compound  case  method  remark  initial-state In 1s binding-energy shift (relative to its element's mean in the defect-free film) [eV]  initial-state In 1s binding-energy shift (relative to the same atom without the defect) [eV]
amorphous InGaZnO₄ with a low mass density of 5.53 g cm⁻³  In atom (bonded to 5 O; 3.26 Å from the defect) at interstitial H (charge -1; as H on metal; nearest metals In at 1.8 Å, In at 2.0 Å, In at 3.3 Å, Zn at 3.4 Å and Ga at 3.4 Å)  r2SCAN  not checked against measurements; a learned potential made the glass; usually not the lowest form at this charge; without the cell's charged background, about 0.2 eV higher per unit of positive charge; with the core hole its sign may differ  -0.05  0.00